Calculated properties

## WMoSTe3 (P3m1)
r2SCAN meta-GGA results
reciprocal of the direction-averaged inverse hole effective mass: 1.092 m0

## ZnCd2SeTe2 (P3m1)
r²SCAN+rVV10 results
reciprocal of the direction-averaged inverse hole effective mass: 0.218 m0

## GeSc2Se2Te2 (I-4m2), +2% biaxial strain in the (001) plane
mBJ results
reciprocal of the direction-averaged inverse hole effective mass: 0.279 m0

## Ti2CaGeO6 (Fm-3m)
DFT (PBEsol) results
remark: doubtful
reciprocal of the direction-averaged inverse hole effective mass: 1.264 m0

## CsGeI3 (P4/mbm), on the lattice of CsSnI3
DFT (PBE) results
reciprocal of the direction-averaged inverse hole effective mass: 0.132 m0

## CsLiPb2Br6 (P4/mmm)
PBE+D3 results
reciprocal of the direction-averaged inverse hole effective mass: 0.140 m0

## In2GeHfO7 (Cm)
DFT (PBE) results
remark: doubtful
reciprocal of the direction-averaged inverse hole effective mass: 2.290 m0

## ScGe2SbS5 (P3m1)
DFT-LDA results
reciprocal of the direction-averaged inverse hole effective mass: 1.086 m0
G_H: 36.22 GPa
polycrystalline Young's modulus (Hill): 89.67 GPa
elastic constant C11: 122.2 GPa
elastic constant C12: 34.67 GPa

## MoSSe (P63mc), +1.6% uniaxial strain along [1-100]
TASK results
reciprocal of the direction-averaged inverse hole effective mass: 0.706 m0

## wurtzite-derived ZnSiN2, at 20 GPa
DFT-LDA results
reciprocal of the direction-averaged inverse hole effective mass: 1.085 m0

## SnZrSr2O6 (P4/m), +1% biaxial strain in the (110) plane
DFT (PBEsol) results
reciprocal of the direction-averaged inverse hole effective mass: 1.132 m0
E_strained − E_unstrained: 2.687 meV/atom
⟨σ_∥⟩ (tension positive): 3.392 GPa

## PbTiSr2O6 (Amm2)
DFT (PBE) results
remark: doubtful
reciprocal of the direction-averaged inverse hole effective mass: 1.462 m0

## Ti2HfBa3O9 (P4/mmm), at 9 GPa
SCAN results
remark: doubtful
reciprocal of the direction-averaged inverse hole effective mass: 1.151 m0

## Al2Ga2CdMgO8 (Imm2), -2% uniaxial strain along [100]
r2SCAN meta-GGA results
reciprocal of the direction-averaged inverse hole effective mass: 1.413 m0
E_strained − E_unstrained: 3.029 meV/atom
uniaxial stress σ (positive in tension): -4.548 GPa

## AlScLa2O6 (C2/m), +3% biaxial strain in the (100) plane
DFT-LDA results
reciprocal of the direction-averaged inverse hole effective mass: 1.584 m0
E_strained − E_unstrained: 23.42 meV/atom
⟨σ_∥⟩ (tension positive): 10.50 GPa

## Ge3Si3N8 (Imm2), +1.5% biaxial strain in the (001) plane
PBE+D3 results
reciprocal of the direction-averaged inverse hole effective mass: 0.726 m0

## Be4I5Br3 (P1), at 1 GPa
r²SCAN+rVV10 results
remark: doubtful
reciprocal of the direction-averaged inverse hole effective mass: 2.101 m0

## CaAl2HfO6 (Imm2)
GLLB-SC results
reciprocal of the direction-averaged inverse hole effective mass: 1.401 m0

## NbScSr2O6 (I4/m), +3% uniaxial strain along [100]
rVV10 results
remark: doubtful
reciprocal of the direction-averaged inverse hole effective mass: 2.024 m0

## Y2SiGeO7 (Cm), -1% uniaxial strain along [010]
DFT (PBEsol) results
remark: doubtful
reciprocal of the direction-averaged inverse hole effective mass: 2.701 m0

## GaScY2N4 (R3m)
DFT (PBE) results
reciprocal of the direction-averaged inverse hole effective mass: 0.603 m0

## Al2BiLaO6 (P42/mcm)
DFT (PBE) results
reciprocal of the direction-averaged inverse hole effective mass: 1.174 m0
maximum zone-centre phonon frequency ω_max of the modelled cell: 718.7 cm^-1
energy per atom referenced to the I-42m atomic arrangement: 2.333 meV/atom

## TiHf3O8 (C222), -1% biaxial strain in the (001) plane
LDA+U results
remark: doubtful
reciprocal of the direction-averaged inverse hole effective mass: 2.696 m0

## Fe3InO6 (R3)
DFT (PBE) results
reciprocal of the direction-averaged inverse hole effective mass: 1.768 m0
max. atomic spin moment m_s: 3.716 Bohr magnetons

## half-Heusler NiHfSi, -3% biaxial strain in the (001) plane
DFT (PBEsol) results
reciprocal of the direction-averaged inverse hole effective mass: 0.650 m0
E_strained − E_unstrained: 30.76 meV/atom
⟨σ_∥⟩ (tension positive): -10.86 GPa

## GaAlB2N4 (Cm)
PBE+D3 results
reciprocal of the direction-averaged inverse hole effective mass: 0.686 m0

## SrBa2P2O8 (R-3m)
DFT (PBEsol) results
reciprocal of the direction-averaged inverse hole effective mass: 2.119 m0

## NbTaLi2O6 (R3), +1.5% biaxial strain in the (0001) plane
DFT (PBE) results
reciprocal of the direction-averaged inverse hole effective mass: 1.880 m0
E_strained − E_unstrained: 4.457 meV/atom
⟨σ_∥⟩ (tension positive): 4.447 GPa

## PtHfS4 (P2/m)
PBE+D3(BJ) results
reciprocal of the direction-averaged inverse hole effective mass: 0.572 m0

## Al3P2As (Cc)
optB86b-vdW results
reciprocal of the direction-averaged inverse hole effective mass: 0.321 m0

## Mo2Se3Te (P3m1), -0.5% biaxial strain in the (0001) plane
r2SCAN meta-GGA results
reciprocal of the direction-averaged inverse hole effective mass: 1.136 m0

## MoW3O12 (P4), -1.2% biaxial strain in the (100) plane
AM05 results
remark: doubtful
reciprocal of the direction-averaged inverse hole effective mass: 1.723 m0